Computed values

| Compound | Space group | System | Theory | Frequency of the lowest Γ-point optical mode (negative values denote imaginary frequencies) [1/cm] |
|---|---|---|---|---|
| PbGe3Se2Te2 | #8 | - | DFT-r2SCAN | 47.26 |
| BaPdSnSi2 | #107 | +1.5% shear strain between [001] and [110] | DFT-r2SCAN | 87.11 |